Calculated properties

gaseous SnCl3(acac), name: (acetylacetonato)trichlorotin by G0W0@ωB97X-D3(BJ)//ωB97X-D3(BJ) (remark: not checked against measurements) => negative of the energy of occupied level 26 relative to vacuum, counted from the highest, degenerate levels grouped 24.6 eV, negative of the energy of occupied level 27 relative to vacuum, counted from the highest, degenerate levels grouped 25.2 eV, negative of the energy of occupied level 28 relative to vacuum, counted from the highest, degenerate levels grouped 25.7 eV, negative of the energy of occupied level 29 relative to vacuum, counted from the highest, degenerate levels grouped 32.7 eV
gaseous ZnF(acac), name: (acetylacetonato)fluorozinc by G0W0@ωB97X-D3(BJ)//ωB97X-D3(BJ) (remark: not checked against measurements) => negative of the energy of occupied level 26 relative to vacuum, counted from the highest, degenerate levels grouped 33.5 eV